Simulation summary

Within r2SCAN+rVV10, wurtzite ZnO with Na on 4.17% of the cation sites and Sc on 4.17% of the cation sites (stress-free, one quasi-random Zn44Na2Sc2O48 cell, single domain) is found to have a clamped-ion e33 of -0.65 C/m2, an e33 − e33^(0), with e33^(0) the clamped-ion term of 2.09 C/m2 and a clamped-ion C33 of 296 GPa.